* Ca$_4$Zr$_3$IrV$_8$O$_{32}$ (C2): hybrid DFT (HSE06) calculated band-gap energy 1.90 eV